DFT results

| crystal | space group | case | theory | remark | upper limit of the stable charge-state range [e] | lowest stable charge state [e] |
|---|---|---|---|---|---|---|
| MgZn3Se4 | P-43m | Ta_{Mg} center, an ordered alloy | r2SCAN with HSE06 band edges | a further charge may be stable | 3 | 0.00 |
| BiSbTe3 | P2/m | Ca_{Sb} center, an ordered alloy | r2SCAN+rVV10 with HSE06 band edges | this method missed its lab check | 0.00 | -1 |